First-principles data

At the r2SCAN meta-GGA level, Li2SrGeTe4 [I-42m] shows a net magnetization of 0.00 μ_B/atom.

According to r2SCAN meta-GGA, CuCd2 [Fddd] has a cell volume per atom of 17.9 Å³/atom.

According to DFT (PBEsol), Co5Ga6 [No. 71] has an enthalpy of formation of -0.33 eV/atom.

According to r2SCAN meta-GGA, F7KSc2 [No. 65] has an enthalpy of formation of -4.08 eV/atom.